Simulation summary

Task: estimate the r2SCAN result for Bi₆TiV₂O₁₆ (C2).
Answer: max. EO coefficient r_ij 6.89 pm/V, largest product of the cubed refractive index and the Pockels coefficient 88.9 pm/V and largest electro-optic n³r normalised to the permittivity along the field 1.95 pm/V

Q: What does r2SCAN give for BaSnGe₃O₉ (P6̄c2)?
A: The max. EO coefficient r_ij is 0.80 pm/V, the largest product of the cubed refractive index and the Pockels coefficient is 4.22 pm/V and the largest electro-optic n³r normalised to the permittivity along the field is 0.53 pm/V.

Task: estimate the r2SCAN and r2SCAN+rVV10 result for WMo₂Se₆ (P3m1).
Answer: max. EO coefficient r_ij 0.14 pm/V, largest product of the cubed refractive index and the Pockels coefficient 7.84 pm/V and largest electro-optic n³r normalised to the permittivity along the field 0.59 pm/V

Q: What does r2SCAN and r2SCAN+rVV10 give for NaSrAs (P6̄2m)?
A: The max. EO coefficient r_ij is 2.27 pm/V, the largest product of the cubed refractive index and the Pockels coefficient is 44.6 pm/V and the largest electro-optic n³r normalised to the permittivity along the field is 2.92 pm/V.

Task: estimate the r2SCAN and r2SCAN+rVV10 result for BaZnOTe (P63mc).
Answer: max. EO coefficient r_ij 5.09 pm/V, largest product of the cubed refractive index and the Pockels coefficient 48.4 pm/V and largest electro-optic n³r normalised to the permittivity along the field 5.19 pm/V

Q: What does r2SCAN and r2SCAN+rVV10 give for molybdenum(VI) oxide (Pc)?
A: The max. EO coefficient r_ij is 12.0 pm/V, the largest product of the cubed refractive index and the Pockels coefficient is 138 pm/V and the largest electro-optic n³r normalised to the permittivity along the field is 5.72 pm/V.

Task: estimate the r2SCAN result for La3MgAlS7 (P63).
Answer: max. EO coefficient r_ij 1.90 pm/V, largest product of the cubed refractive index and the Pockels coefficient 28.4 pm/V and largest electro-optic n³r normalised to the permittivity along the field 1.42 pm/V

Task: estimate the r2SCAN result for calcium tartrate (C222₁).
Answer: max. EO coefficient r_ij 1.02 pm/V, largest product of the cubed refractive index and the Pockels coefficient 4.27 pm/V and largest electro-optic n³r normalised to the permittivity along the field 0.81 pm/V